Simulation summary

* ordered In0.5Al0.5P in P-4m2, Na(Al) center: DD-RSH-CAM (remark: a charge may not be stable; a further charge may be stable) highest stable charge 4 e
* rutile MgF2, Ba(Mg) center: DD-RSH-CAM (remark: a further charge may be stable) highest stable charge 1 e, lowest stable charge 0.00 e